Computed values

Task: estimate the DFT (r2SCAN) result for Hf2Ta2Cu2Ge2Si4SeS in P4mm.
Answer: density 9.17 g/cm³, energy above competing phases 47 meV/atom, cohesive energy 5.53 eV/atom and states at Fermi level 0.16 per eV per atom

Q: What does r2SCAN+rVV10 give for InBrCl2 in Fddd?
A: The density is 3.95 g/cm³, the energy above competing phases is 1 meV/atom and the cohesive energy is 2.97 eV/atom.

Q: What does DFT (r2SCAN) give for O20 Ta7 V3 in Cmmm, orthorhombic?
A: The density is 8.35 g/cm³, the energy above competing phases is 14 meV/atom and the cohesive energy is 7.17 eV/atom.

Task: estimate the r2SCAN+rVV10 result for Sb1 Sc3 Te3 in P2/m, monoclinic.
Answer: density 5.27 g/cm³, energy above competing phases 35 meV/atom, cohesive energy 4.60 eV/atom and states at Fermi level 0.06 per eV per atom

Q: What does DFT (r2SCAN) give for Ca3 Cr2 O8 in R-3c, rhombohedral?
A: The density is 3.42 g/cm³, the energy above competing phases is 38 meV/atom and the cohesive energy is 5.43 eV/atom.

Task: estimate the r2SCAN+rVV10 result for As4 Ge1 Li1 Si3 in C2/m, monoclinic.
Answer: density 3.75 g/cm³, energy above competing phases 41 meV/atom and cohesive energy 3.77 eV/atom

Q: What does r2SCAN+rVV10 give for Cd6 Cl1 H1 S7 Zn1 in Pm, monoclinic?
A: The density is 4.42 g/cm³, the energy above competing phases is 27 meV/atom and the cohesive energy is 2.97 eV/atom.

Q: What does r2SCAN+rVV10 give for Ge1 Mg18 S13 Se6 in R-3, rhombohedral?
A: The density is 3.31 g/cm³, the energy above competing phases is 26 meV/atom and the cohesive energy is 3.98 eV/atom.

Task: estimate the DFT (r2SCAN) result for Te3 Tm2 in Fddd, orthorhombic.
Answer: density 7.08 g/cm³ and energy above competing phases -83 meV/atom

Task: estimate the r2SCAN+rVV10 result for Ge in P6_122, hexagonal.
Answer: density 4.95 g/cm³, energy above competing phases 60 meV/atom and cohesive energy 4.00 eV/atom
As measured, Ge (Fd-3m) has a density of 5.33 g/cm³ (300 K) and a cohesive energy of 4.07 eV per atom (sublimation energy).

Q: What does DFT (r2SCAN) give for Be1 K2 S4 Si1 in C2/c, monoclinic?
A: The density is 2.24 g/cm³, the energy above competing phases is 26 meV/atom and the cohesive energy is 4.01 eV/atom.

Q: What does DFT (r2SCAN) give for As1 Hf4 N4 Te1 in Pmmm, orthorhombic?
A: The density is 8.80 g/cm³, the cohesive energy is 6.54 eV/atom and the states at Fermi level is 0.07 per eV per atom.